[DFT-HSE06] lanthanum lutetium oxide (LaLuO3) (C2/m): modulus of rigidity (Hill average) = 45.70 GPa, polycrystalline Young's modulus (Hill) = 122.7 GPa, Poisson's ratio (Hill) = 0.342, polycrystalline longitudinal elastic wave velocity v_l = 4.825 km s⁻¹, aggregate shear-wave velocity V_S = 2.366 km s⁻¹, Debye temperature derived from elastic moduli = 322.8 K
[SevenNet-0 (machine-learned potential)] intermetallic YbPd4Pt (Cmmm): modulus of rigidity (Hill average) = 45.10 GPa, polycrystalline Young's modulus (Hill) = 121.4 GPa, highest Γ-point phonon frequency of the simulation cell = 254.6 1/cm, Poisson's ratio (Hill) = 0.346, polycrystalline longitudinal elastic wave velocity v_l = 3.984 km s⁻¹, aggregate shear-wave velocity V_S = 1.934 km s⁻¹
[SevenNet-0 (machine-learned potential)] zirconium titanium niobium nitride (ZrTiNbN3) (C2/c): modulus of rigidity (Hill average) = 91.10 GPa, polycrystalline Young's modulus (Hill) = 246.4 GPa, Poisson's ratio (Hill) = 0.352, polycrystalline longitudinal elastic wave velocity v_l = 7.631 km s⁻¹, aggregate shear-wave velocity V_S = 3.644 km s⁻¹, Debye temperature derived from elastic moduli = 547.8 K
[DFT-r2SCAN] BaSrCuSi2O7 (P21): modulus of rigidity (Hill average) = 44.56 GPa, polycrystalline Young's modulus (Hill) = 115.5 GPa, largest on-site spin moment = 0.702 μ_B, excess enthalpy over a mechanical mixture of P-421m Ba2CuSi2O7 and P-421m Sr2CuSi2O7 = -0.900 meV/atom, Poisson's ratio (Hill) = 0.296, polycrystalline longitudinal elastic wave velocity v_l = 5.945 km s⁻¹
[PET-OMAD-S (machine-learned potential)] Y2Cu4AlGa3 (Amm2): modulus of rigidity (Hill average) = 32.45 GPa, polycrystalline Young's modulus (Hill) = 87.38 GPa, highest Γ-point phonon frequency of the simulation cell = 322.1 1/cm, excess enthalpy over a mechanical mixture of I4/mmm YCu2Ga2 and I4/mmm YCu2Al2 = -2.969 meV/atom, Poisson's ratio (Hill) = 0.346, polycrystalline longitudinal elastic wave velocity v_l = 4.551 km s⁻¹
[EAM (force field)] intermetallic Co3Ni3Cu (R3m): modulus of rigidity (Hill average) = 72.21 GPa, polycrystalline Young's modulus (Hill) = 189.6 GPa, C11 = 293.4 GPa, C12 = 120.3 GPa, C13 = 94.96 GPa, C33 = 310.5 GPa
[MACE-MPA-0 (machine-learned potential)] intermetallic CoCu2Al4 (Cm): modulus of rigidity (Hill average) = 42.45 GPa, polycrystalline Young's modulus (Hill) = 113.5 GPa, Poisson's ratio (Hill) = 0.337, polycrystalline longitudinal elastic wave velocity v_l = 5.776 km s⁻¹, aggregate shear-wave velocity V_S = 2.867 km s⁻¹, Debye temperature derived from elastic moduli = 402.3 K
[PET-MAD-S 1.6+D3(BJ) (machine-learned potential)] Zn2Si2PSbAs2 (C2): modulus of rigidity (Hill average) = 43.22 GPa, polycrystalline Young's modulus (Hill) = 107.7 GPa, highest Γ-point phonon frequency of the simulation cell = 445.1 1/cm, excess enthalpy over a mechanical mixture of C2 Zn2Si2PAs3 and C2 Zn2Si2PSb3 = 13.33 meV/atom, Poisson's ratio (Hill) = 0.246, polycrystalline longitudinal elastic wave velocity v_l = 5.248 km s⁻¹
[PET-OMAD-S (machine-learned potential)] intermetallic HfRhPdSn (F-43m): modulus of rigidity (Hill average) = 26.88 GPa, polycrystalline Young's modulus (Hill) = 76.55 GPa, C11 = 175.2 GPa, C12 = 163.7 GPa, C44 = 64.49 GPa, Poisson's ratio (Hill) = 0.424
[SevenNet-0+D3(BJ) (machine-learned potential)] gallium indium selenide (GaInSe3) (Cmc21): modulus of rigidity (Hill average) = 11.83 GPa, polycrystalline Young's modulus (Hill) = 31.62 GPa, highest Γ-point phonon frequency of the simulation cell = 258.0 1/cm, Poisson's ratio (Hill) = 0.337
[SevenNet-0 (machine-learned potential)] Ca4Co4BC3 (I4mm): modulus of rigidity (Hill average) = 18.82 GPa, polycrystalline Young's modulus (Hill) = 49.03 GPa, highest Γ-point phonon frequency of the simulation cell = 531.7 1/cm, excess enthalpy over a mechanical mixture of P4/nmm CaCoC and P4/nmm CaCoB = -0.868 meV/atom, Poisson's ratio (Hill) = 0.302
[SevenNet-l3i5 (machine-learned potential)] nickel aluminum silicide (Ni2AlSi3) (C2221): modulus of rigidity (Hill average) = 40.14 GPa, polycrystalline Young's modulus (Hill) = 110.1 GPa, highest Γ-point phonon frequency of the simulation cell = 357.6 1/cm, Poisson's ratio (Hill) = 0.372, polycrystalline longitudinal elastic wave velocity v_l = 6.419 km s⁻¹, aggregate shear-wave velocity V_S = 2.901 km s⁻¹
[PET-OMat-S (machine-learned potential)] intermetallic Sr2Rh4ZnSn3 (P-4m2): modulus of rigidity (Hill average) = 26.72 GPa, polycrystalline Young's modulus (Hill) = 72.90 GPa, C11 = 126.0 GPa, C12 = 60.17 GPa, C13 = 77.21 GPa, C33 = 124.9 GPa
[PET-MAD-S 1.6+D3(BJ) (machine-learned potential)] SrBe2P2 (I4/mmm): modulus of rigidity (Hill average) = 49.73 GPa, polycrystalline Young's modulus (Hill) = 122.0 GPa, C11 = 191.5 GPa, C12 = 10.09 GPa, C13 = 34.59 GPa, C33 = 131.9 GPa
[PBEsol+D3] GaAl3SbPAs2 (Amm2): modulus of rigidity (Hill average) = 37.92 GPa, polycrystalline Young's modulus (Hill) = 96.76 GPa, highest Γ-point phonon frequency of the simulation cell = 400.1 1/cm, Poisson's ratio (Hill) = 0.276, Vickers hardness predicted by an empirical model = 5.726 GPa, polycrystalline longitudinal elastic wave velocity v_l = 5.514 km s⁻¹
[DFT-PBEsol] aluminum oxide (AlO) (Immm): modulus of rigidity (Hill average) = 58.74 GPa, polycrystalline Young's modulus (Hill) = 147.9 GPa, Poisson's ratio (Hill) = 0.259, polycrystalline longitudinal elastic wave velocity v_l = 7.969 km s⁻¹, aggregate shear-wave velocity V_S = 4.543 km s⁻¹, Debye temperature derived from elastic moduli = 647.1 K
[PET-OMat-S (machine-learned potential)] intermetallic TiTa5Ni2 (P-4m2): modulus of rigidity (Hill average) = 77.96 GPa, polycrystalline Young's modulus (Hill) = 204.2 GPa, C11 = 336.6 GPa, C12 = 101.5 GPa, C13 = 101.9 GPa, C33 = 323.5 GPa
[PET-OMAD-S (machine-learned potential)] Hf2AsP (R3m): modulus of rigidity (Hill average) = 75.81 GPa, polycrystalline Young's modulus (Hill) = 192.1 GPa, C11 = 210.7 GPa, C12 = 76.10 GPa, C13 = 111.3 GPa, C33 = 223.6 GPa
[PET-OMAD-S (machine-learned potential)] yttrium rhodium phosphide (YRh3P) (I4mm): modulus of rigidity (Hill average) = 59.87 GPa, polycrystalline Young's modulus (Hill) = 161.3 GPa, C11 = 228.6 GPa, C12 = 133.6 GPa, C13 = 149.8 GPa, C33 = 265.1 GPa
[SevenNet-l3i5 (machine-learned potential)] intermetallic Pt5Al (C2/m): modulus of rigidity (Hill average) = 50.50 GPa, polycrystalline Young's modulus (Hill) = 141.3 GPa, Poisson's ratio (Hill) = 0.399, polycrystalline longitudinal elastic wave velocity v_l = 4.072 km s⁻¹, aggregate shear-wave velocity V_S = 1.671 km s⁻¹, Debye temperature derived from elastic moduli = 226.6 K
[EAM (force field)] intermetallic Zr6PtPd (I4/mmm): modulus of rigidity (Hill average) = 23.94 GPa, polycrystalline Young's modulus (Hill) = 67.32 GPa, C11 = 171.8 GPa, C12 = 66.66 GPa, C13 = 118.5 GPa, C33 = 126.3 GPa
[PET-OMat-S (machine-learned potential)] Ba4SbAs3 (P1): modulus of rigidity (Hill average) = 14.14 GPa, polycrystalline Young's modulus (Hill) = 36.41 GPa, highest Γ-point phonon frequency of the simulation cell = 212.9 1/cm, excess enthalpy over a mechanical mixture of C2/m BaSb and C2/m BaAs = 16.77 meV/atom, Poisson's ratio (Hill) = 0.288, polycrystalline longitudinal elastic wave velocity v_l = 3.038 km s⁻¹
[PET-MAD-S 1.6 (machine-learned potential)] sodium thallium bromide (Na3Tl2Br5) (C2/m): modulus of rigidity (Hill average) = 8.78 GPa, polycrystalline Young's modulus (Hill) = 22.89 GPa, Poisson's ratio (Hill) = 0.303, polycrystalline longitudinal elastic wave velocity v_l = 2.582 km s⁻¹, aggregate shear-wave velocity V_S = 1.373 km s⁻¹, Debye temperature derived from elastic moduli = 145.0 K
[MACE-MPA-0 (machine-learned potential)] Ti6SiC2 (P-6): modulus of rigidity (Hill average) = 52.68 GPa, polycrystalline Young's modulus (Hill) = 141.2 GPa, highest Γ-point phonon frequency of the simulation cell = 319.9 1/cm, excess enthalpy over a mechanical mixture of P-62m Ti2Si and P-62m Ti2C = -43.32 meV/atom, Poisson's ratio (Hill) = 0.340, polycrystalline longitudinal elastic wave velocity v_l = 6.620 km s⁻¹
[PET-OMat-S (machine-learned potential)] intermetallic Ca2MgIn6 (P-3m1): modulus of rigidity (Hill average) = 11.21 GPa, polycrystalline Young's modulus (Hill) = 30.48 GPa, C11 = 48.75 GPa, C12 = 25.94 GPa, C13 = 30.16 GPa, C33 = 58.45 GPa
[DFT (LDA)] SiTe (Cmc21): modulus of rigidity (Hill average) = 20.71 GPa, polycrystalline Young's modulus (Hill) = 51.28 GPa, Poisson's ratio (Hill) = 0.238
[SevenNet-l3i5 (machine-learned potential)] intermetallic Fe3Co2Ni5 (P3m1): modulus of rigidity (Hill average) = 88.19 GPa, polycrystalline Young's modulus (Hill) = 233.7 GPa, C11 = 362.0 GPa, C12 = 192.6 GPa, C13 = 120.8 GPa, C33 = 412.9 GPa
[MACE-MPA-0 (machine-learned potential)] ScNi4Au (F-43m): modulus of rigidity (Hill average) = 73.63 GPa, polycrystalline Young's modulus (Hill) = 191.3 GPa, C11 = 247.0 GPa, C12 = 114.9 GPa, C44 = 79.17 GPa, Poisson's ratio (Hill) = 0.299
[GAM] In3Al2GaAs3Sb3 (P31m): modulus of rigidity (Hill average) = 26.04 GPa, polycrystalline Young's modulus (Hill) = 64.40 GPa, highest Γ-point phonon frequency of the simulation cell = 300.9 1/cm, excess enthalpy over a mechanical mixture of P3m1 InGaAsSb and P3m1 InAlAsSb = 0.297 meV/atom, Poisson's ratio (Hill) = 0.237, Vickers hardness predicted by an empirical model = 3.932 GPa
[DFT-PBEsol] Zn3Tl2Se6 (R3): modulus of rigidity (Hill average) = 19.28 GPa, polycrystalline Young's modulus (Hill) = 50.15 GPa, C11 = 74.29 GPa, C12 = 34.55 GPa, C13 = 19.89 GPa, C33 = 80.32 GPa
[PET-OMat-S (machine-learned potential)] Y8As3Te4S (R-3m): modulus of rigidity (Hill average) = 37.18 GPa, polycrystalline Young's modulus (Hill) = 94.09 GPa, C11 = 113.3 GPa, C12 = 35.60 GPa, C13 = 50.04 GPa, C33 = 103.7 GPa
[PET-MAD-S 1.6 (machine-learned potential)] ScTaC2 (Pmmn): modulus of rigidity (Hill average) = 167.0 GPa, polycrystalline Young's modulus (Hill) = 396.6 GPa, Poisson's ratio (Hill) = 0.187